Simulation summary

crystal, symmetry, system, method, remark, result
monoclinic hafnium oxide, P2_1/c, "defect pair of Hf-site Sn and Hf-site Si (Sn_Hf–Si_Hf), charge +1, spin 1/2, about C1 symmetry, nucleus: Si with 4 O at 1.64 to 1.67 Å, part of the defect, 2.84 Å from the atom with the most spin", HSE06, -, atomic spin population (Voronoi partitioning) -0.006 electrons; spin-up minus spin-down s occupation in the atom's PAW sphere -0.002 electrons; integrated p spin density inside the atomic PAW sphere -0.004 electrons
4H-SiC, P63mc, "B on C's site next to Ge on Si's site, 4H polytype, charge +1, spin 1, on the hexagonal site of Si and the quasi-cubic site of C, about C1 symmetry, nucleus: Si with 3 C at 1.87 to 1.88 Å and 1 B at 2.00 Å, 2.0 Å from the atom with the most spin", PBEsol on HSE06 geometries, the ground state is unsure, atomic spin population (Voronoi partitioning) 0.062 electrons